Calculated properties

| Formula | Symmetry | Case | Theory | Surface energy [J/m²] |
|---|---|---|---|---|
| C2H5KN3O3PS2 | P-1 | (1-10) surface, ending in S over half a plane of H and HN | r2SCAN+rVV10 | 0.20 |
| (001)-oriented triclinic GeKLi3O4 surface | P-1 | top layer O, then O and Li | r2SCAN | 0.69 |
| PuPd | Pnma | (100) surface, ending in Pd over Pu | r2SCAN | 1.22 |
| (100)-oriented tetragonal BiGa2S4 surface | P4/nnc | top layer 2 S, then BiGa2 | r2SCAN | 0.28 |
| (100)-oriented β-O2Se surface | - | top layer half a layer of SeO, then O | r2SCAN+rVV10 | 0.44 |
| C5H10N7NaO2 | P-1 | (011) surface, ending in H (out of NaC3H2N) over H (out of CH2), H (out of HN), CO (out of CNO), N, H, N (out of CNO), N (out of HN), CH (out of CH2), NaC3HN (out of NaC3H2N) and HN | r2SCAN+rVV10 | 0.22 |
| (100)-oriented perovskite O3SmV surface | - | top layer 2 O, then Sm | r2SCAN+U | 1.49 |
| (101)-oriented tetragonal Pt2Si2Sm surface | P4/nmm | top layer half a layer of Sm, then PtSi | r2SCAN | 1.51 |
| (230)-oriented orthorhombic LaMg2N4Nb surface | Pmn2_1 | top layer half a layer of La2Mg4Nb2N6, then N | r2SCAN | 1.35 |
| Sc3S2 | R-3m | (0001) surface, ending in Sc over S, Sc and S | r2SCAN | 1.43 |
| (001)-oriented tetragonal Au2Mn surface | I4/mmm | top layer Au, then Mn | r2SCAN | 1.36 |
| (001)-oriented orthorhombic CV2 surface | Pnma | top layer V, then half a layer of V and C | r2SCAN | 3.53 |